First-principles data

r2SCAN molecular dynamics gives the recoil ejection of Si(OH)2 from the surface of α-quartz SiO2(0001) with 9.7 geminal silanols per nm² (individual trajectory after a 17.04 eV surface-normal kick toward the vacuum on Si(OH)2 as a whole, linked to the slab by 2 Si–O bonds, its Si located 1.00 Å below the uppermost atom, 1.44 nm² cell at 0 K) (remark: may be off, as the trajectory didn't conserve energy well) a backward pull on the Si(OH)2 unit 183.05 fs into the trajectory of 0.90 eV/Å, a backward pull on the Si(OH)2 unit 254.7 fs into the trajectory of -2.05 eV/Å and a backward pull on the Si(OH)2 unit 310.47 fs into the trajectory of -1.96 eV/Å.